Simulation summary

formula	system	theory	remark	Hf 4f7/2 relative binding energy (substrate line set to zero) [eV]	Hf 4f7/2 CLS in the initial-state approximation, relative to the substrate peak [eV]	Hf 4f7/2 final-state shift vs. the substrate line [eV]
a-HfO2 (6.7 OH/nm²)	surface Hf atom (bonded to 6 O, and to O of the adsorbate; 3.0 Å below the adsorbate-free surface's top heavy atom) beside the adsorbed product of the step O-H* + Ti(OiPr)4 → O-Ti(OiPr)3* + iPrOH, coverage 0.84 per nm²	r²SCAN ΔSCF on r²SCAN+rVV10 geometries	its lab check passed, but had no case like this; one small patch, and a learned potential made the glass; the product may have lower forms; less sure for a transition metal in a compound	0.46	0.43	0.03